formula, symmetry, case, theory, remark, result
Ru₂Al₃, "I4/mmm, #139", "ruthenium atoms randomly occupying aluminum lattice sites, Al-site fraction 5%, overall site fraction 3.0/100, no phonons, direction-averaged", LDA + Kubo-Greenwood on PBEsol geometries, "not checked against measurements; over 15% unsure, as the sampled cells differ; run without spin, though such a defect may be magnetic", electrical resistivity in the T → 0 limit 116 μΩ·cm; residual resistivity per unit defect concentration 39 μΩ cm per % of sites
TaN, "Fm-3m, #225", "chlorine atoms randomly occupying nitrogen lattice sites, N-site fraction 12%, overall site fraction 5.8/100, no phonons, direction-averaged", LDA + Kubo-Greenwood on PBEsol geometries, "not checked against measurements; the perfect host distorts too; part may come from the host's own distortion; the lattice partly rebuilt itself on relaxing; a cell changed shape, which a film might not allow", electrical resistivity in the T → 0 limit 189 μΩ·cm; residual resistivity per unit defect concentration 33 μΩ cm per % of sites
Pd₂Si, "P-62m, #189", "randomly distributed Pd vacancies, Pd-site fraction 5%, overall site fraction 3.2/100, no phonons, direction-averaged", r²SCAN + Kubo-Greenwood on PBEsol geometries, not checked against measurements; the extrapolation to zero broadening is over 20% unsure; part may come from the host's own distortion, electrical resistivity in the T → 0 limit 26.2 μΩ·cm; residual resistivity per unit defect concentration 8.3 μΩ cm per % of sites
PtSi, "Pnma, #62", "randomly located oxygen interstitial defects (O_i), c = 6.0/100 per lattice site, no phonons, direction-averaged", r²SCAN + Kubo-Greenwood on PBEsol geometries, not checked against measurements; the perfect host distorts too; part may come from the host's own distortion; many defects may have changed form on relaxing, electrical resistivity in the T → 0 limit 178 μΩ·cm; residual resistivity per unit defect concentration 30 μΩ cm per % of sites
NiSi, "Pnma, #62", "randomly located carbon interstitial defects (C_i), defect-to-lattice-site ratio 3.1:100, initialized at the site selected by a machine-learned force field, phonons excluded, orientational average", LDA + Kubo-Greenwood on PBEsol geometries, not checked against measurements; the interstitials may not be on their most stable site; another site could change it twofold or more; many defects may have changed form on relaxing, electrical resistivity in the T → 0 limit 79.6 μΩ·cm; residual resistivity per unit defect concentration 25 μΩ cm per % of sites
amorphous phase of YAl, -, "simulated melt quench, clamped nuclei", LDA + Kubo-Greenwood on PBEsol geometries, "the same calculation in r2SCAN missed its lab check on glasses; even the perfect host changes shape in PBEsol, so it may not keep this structure; a learned potential made the glass", resistivity at 0 K 194 μΩ·cm
IrAl, "Pm-3m, #221", "randomly located oxygen interstitial defects (O_i), c = 6.1/100 per lattice site, no phonons, direction-averaged", PBEsol + Kubo-Greenwood, "not checked against measurements; spin-orbit coupling, which is left out, would probably raise it; a cell changed shape, which a film might not allow; not fully relaxed", electrical resistivity in the T → 0 limit 154 μΩ·cm; residual resistivity per unit defect concentration 25 μΩ cm per % of sites
amorphous phase of Mo₇₂N₁₈O₁₀, -, "simulated melt quench, clamped nuclei", r²SCAN + Kubo-Greenwood on PBEsol geometries, this method missed its lab check on glasses; a learned potential made the glass, resistivity at 0 K 156 μΩ·cm
Cu, "Fm-3m, #225", "phosphorus atoms randomly occupying copper lattice sites, c = 12.0/100 per lattice site, no phonons, direction-averaged", LDA + Kubo-Greenwood on PBEsol geometries, not checked against measurements, electrical resistivity in the T → 0 limit 63.3 μΩ·cm; residual resistivity per unit defect concentration 5.3 μΩ cm per % of sites
Al3Zr, Pm-3m, "randomly placed Zr vacancies, 5.8 per 100 lattice sites, or 23% of the Zr sites, atoms at rest, averaged over directions", PBEsol + Kubo-Greenwood, not checked against measurements, electrical resistivity in the T → 0 limit 85.0 μΩ·cm; residual resistivity per unit defect concentration 15 μΩ cm per % of sites
TiN, Fm-3m, "randomly placed Ti vacancies, 12.0 per 100 lattice sites, or 24% of the Ti sites, atoms at rest, averaged over directions", PBEsol + Kubo-Greenwood, "not checked against measurements; the cells have too few levels near the Fermi level for a sure extrapolation; the true value may be far higher, owing to localization", electrical resistivity in the T → 0 limit 883 μΩ·cm; residual resistivity per unit defect concentration 73 μΩ cm per % of sites
Ta₂N, "P-3m1, #164", "hydrogen atoms randomly occupying nitrogen lattice sites, N-site fraction 18%, overall site fraction 6.1/100, no phonons, direction-averaged", LDA + Kubo-Greenwood on PBEsol geometries, not checked against measurements, electrical resistivity in the T → 0 limit 78.6 μΩ·cm; residual resistivity per unit defect concentration 13 μΩ cm per % of sites
NbSi₂, "P6₂22, #180", "silicon atoms randomly occupying niobium lattice sites, Nb-site fraction 37%, overall site fraction 12.2/100, no phonons, direction-averaged", r²SCAN + Kubo-Greenwood on PBEsol geometries, not checked against measurements; the lattice partly rebuilt itself on relaxing, electrical resistivity in the T → 0 limit 190 μΩ·cm; residual resistivity per unit defect concentration 16 μΩ cm per % of sites
TaC, "Fm-3m, #225", "randomly distributed C vacancies, C-site fraction 12%, overall site fraction 5.8/100, no phonons, direction-averaged", r²SCAN + Kubo-Greenwood on PBEsol geometries, not checked against measurements, electrical resistivity in the T → 0 limit 80.7 μΩ·cm; residual resistivity per unit defect concentration 14 μΩ cm per % of sites
ScAl, "Pm-3m, #221", "randomly distributed Sc vacancies, Sc-site fraction 12%, overall site fraction 6.1/100, no phonons, direction-averaged", r²SCAN + Kubo-Greenwood on PBEsol geometries, not checked against measurements, electrical resistivity in the T → 0 limit 98.8 μΩ·cm; residual resistivity per unit defect concentration 16 μΩ cm per % of sites
Ni₂Si, "Pnma, #62", "randomly located oxygen interstitial defects (O_i), c = 3.1/100 per lattice site, no phonons, direction-averaged", LDA + Kubo-Greenwood on PBEsol geometries, not checked against measurements, electrical resistivity in the T → 0 limit 73.2 μΩ·cm; residual resistivity per unit defect concentration 23 μΩ cm per % of sites
MoSi2, I4/mmm, "randomly placed Mo vacancies, 12.2 per 100 lattice sites, or 37% of the Mo sites, atoms at rest, averaged over directions", PBEsol + Kubo-Greenwood, "not checked against measurements; the true value may be far higher, owing to localization; the host has few or slow carriers, so it may be off severalfold; many defects may have changed form on relaxing", electrical resistivity in the T → 0 limit 413 μΩ·cm; residual resistivity per unit defect concentration 34 μΩ cm per % of sites
amorphous Ir65N35, -, "melt-quenched, atoms at rest", PBEsol + Kubo-Greenwood, "the same calculation in r2SCAN missed its lab check on glasses; some light atoms bonded to each other; partly a metal with trapped N2 molecules; its elements have begun to separate, so it may depend on the cell's size; not fully relaxed; a learned potential made the glass", resistivity at 0 K 161 μΩ·cm
OsSi, "Pm-3m, #221", "anti-site disordering, chemical long-range order 0.75 on a scale from 0 for random to 1 for ordered, stationary atoms, mean over directions", PBEsol + Kubo-Greenwood, "not checked against measurements; the true value may be far higher, owing to localization; run without spin, though such a defect may be magnetic; spin-orbit coupling, which is left out, would probably raise it; the lattice partly rebuilt itself on relaxing", electrical resistivity in the T → 0 limit 298 μΩ·cm
Ta, "Im-3m, #229", "randomly located nitrogen interstitial defects (N_i), c = 3.0/100 per lattice site, no phonons, direction-averaged", r²SCAN + Kubo-Greenwood on PBEsol geometries, not checked against measurements, electrical resistivity in the T → 0 limit 14.1 μΩ·cm; residual resistivity per unit defect concentration 4.7 μΩ cm per % of sites
Ir, "Fm-3m, #225", "randomly located oxygen interstitial defects (O_i), c = 2.9/100 per lattice site, no phonons, direction-averaged", LDA + Kubo-Greenwood on PBEsol geometries, not checked against measurements, electrical resistivity in the T → 0 limit 14.2 μΩ·cm; residual resistivity per unit defect concentration 4.9 μΩ cm per % of sites
Ti5Si3, P63/mcm, "randomly placed Si vacancies, 6.2 per 100 lattice sites, or 17% of the Si sites, atoms at rest, averaged over directions", LDA + Kubo-Greenwood on PBEsol geometries, "not checked against measurements; may be somewhat high, as the method gives the perfect crystal a resistivity too; the host has few or slow carriers, so it may be off severalfold; run without spin, though such a defect may be magnetic", electrical resistivity in the T → 0 limit 140 μΩ·cm; residual resistivity per unit defect concentration 22 μΩ cm per % of sites
Re₂Al, "I4/mmm, #139", "randomly distributed Al vacancies, Al-site fraction 19%, overall site fraction 6.2/100, no phonons, direction-averaged", r²SCAN + Kubo-Greenwood on PBEsol geometries, "not checked against measurements; a cell changed shape, which a film might not allow", electrical resistivity in the T → 0 limit 54.6 μΩ·cm; residual resistivity per unit defect concentration 8.8 μΩ cm per % of sites
RuAl, "Pm-3m, #221", "anti-site disordering, chemical long-range order 0.51 on a scale from 0 for random to 1 for ordered, stationary atoms, mean over directions", LDA + Kubo-Greenwood on PBEsol geometries, "not checked against measurements; run without spin, though such a defect may be magnetic", electrical resistivity in the T → 0 limit 222 μΩ·cm
amorphous phase of Ir₆₅B₃₅, -, "simulated melt quench, clamped nuclei", r²SCAN + Kubo-Greenwood on PBEsol geometries, this method missed its lab check on glasses; a learned potential made the glass, resistivity at 0 K 139 μΩ·cm
amorphous Ru80B20, -, "melt-quenched, atoms at rest", PBEsol + Kubo-Greenwood, the same calculation in r2SCAN missed its lab check on glasses; a learned potential made the glass, resistivity at 0 K 101 μΩ·cm
Co, "P6₃/mmc, #194", "randomly located hydrogen interstitial defects (H_i), c = 3.1/100 per lattice site, FM starting guess, static ions, averaged over current directions, 1/ρ = 1/ρ_↑ + 1/ρ_↓", LDA + Kubo-Greenwood on PBEsol geometries, "not checked against measurements; the extrapolation to zero broadening is over 20% unsure; may be somewhat high, as the method gives the perfect crystal a resistivity too; spin mixing could raise it; functionals differ widely on it", electrical resistivity in the T → 0 limit 3.1 μΩ·cm; residual resistivity per unit defect concentration 0.99 μΩ cm per % of sites
IrSi, "Pnma, #62", "anti-site disordering, chemical long-range order 0.90 on a scale from 0 for random to 1 for ordered, stationary atoms, mean over directions", r²SCAN + Kubo-Greenwood on PBEsol geometries, "not checked against measurements; part may come from the host's own distortion; a cell changed shape, which a film might not allow", electrical resistivity in the T → 0 limit 244 μΩ·cm
CuAl₂, "I4/mcm, #140", "randomly located hydrogen interstitial defects (H_i), c = 2.9/100 per lattice site, no phonons, direction-averaged", LDA + Kubo-Greenwood on PBEsol geometries, "not checked against measurements; over 15% unsure, as the sampled cells differ", electrical resistivity in the T → 0 limit 6.2 μΩ·cm; residual resistivity per unit defect concentration 2.2 μΩ cm per % of sites
Al₃Sc, "Pm-3m, #221", "randomly located hydrogen interstitial defects (H_i), 2.9 defects per 100 lattice sites, starting position selected by DFT screening, no phonons, orientationally averaged", LDA + Kubo-Greenwood on PBEsol geometries, not checked against measurements; the extrapolation to zero broadening is over 20% unsure; the interstitials may not be on their most stable site; another site could change it twofold or more, electrical resistivity in the T → 0 limit 5.6 μΩ·cm; residual resistivity per unit defect concentration 1.9 μΩ cm per % of sites
NiSi₂, "Fm-3m, #225", "silicon atoms randomly occupying nickel lattice sites, Ni-site fraction 9%, overall site fraction 2.9/100, no phonons, direction-averaged", LDA + Kubo-Greenwood on PBEsol geometries, not checked against measurements, electrical resistivity in the T → 0 limit 39.1 μΩ·cm; residual resistivity per unit defect concentration 13 μΩ cm per % of sites
amorphous phase of W₄₈Si₁₂N₄₀, -, "simulated melt quench, clamped nuclei", LDA + Kubo-Greenwood on PBEsol geometries, the same calculation in r2SCAN missed its lab check on glasses; a learned potential made the glass, resistivity at 0 K 243 μΩ·cm